At the r²SCAN+rVV10 level, Fr2CuAsBr6 (space group Fm-3m) shows a distance to the next valence band of 0.35 eV.
According to r²SCAN+rVV10, SiBr2Cl2 (space group C2/c) has a distance to the next valence band of 0.04 eV.
According to r²SCAN+rVV10, BiF4 (space group I4/mmm) has a distance to the next valence band of 1.19 eV.
According to r2SCAN meta-GGA, Sc3RhS6 (space group R-3) has a distance to the next valence band of 0.26 eV.
At the r²SCAN+rVV10 level, C10H28Cl4N4O4 (space group P-1) shows a distance to the next valence band of 0.01 eV.
At the r²SCAN+rVV10 level, Cs3Ho2TmSe6 (space group C2/m) shows a distance to the next valence band of 0.00 eV.
According to r2SCAN meta-GGA, Rb3V5O14 (space group P31m) has a distance to the next valence band of 0.01 eV.
According to r²SCAN+rVV10, ErOBr (space group P4/nmm) has a distance to the next valence band of 0.03 eV.
At the r²SCAN+rVV10 level, BaSrMgSbAs (space group Cmc21) shows a distance to the next valence band of 0.00 eV.
According to r2SCAN meta-GGA, LiBaMg2AlSi3O10F2 (space group P1) has a distance to the next valence band of 0.04 eV.
At the r²SCAN+rVV10 level, C5H5CdCl3N4 (space group P21/c) shows a distance to the next valence band of 0.00 eV.
At the r²SCAN+rVV10 level, CsBiCdCl6 (space group P312) shows a distance to the next valence band of 0.43 eV.